Computed values

Task: estimate the rev-vdW-DF2 result for a (100)-oriented surface of PbSnSe₂ (lead tin selenide) in P4/nmm (d_slab = 8.7 Å).
Answer: IP 4.5 eV

Q: What does DFT (LDA) give for intermetallic PdGa₃Sn in P2₁/m (remark: doubtful: it includes the strain energy of another functional's geometry)?
A: The formation enthalpy is -0.3 eV atom⁻¹.

Q: What does optB88-vdW give for Pd₂AuSnSb (palladium gold tin antimonide) in P3m1?
A: The mean density of states in a window of roughly ±0.4 eV centred on EF is 0.408 states/eV per atom.

Task: estimate the hybrid DFT (HSE06) result for the (100) surface of NbRhNi in Amm2 (17.3 Å film) (remark: doubtful: it includes the strain energy of another functional's geometry).
Answer: specific surface energy 2.5 J/m2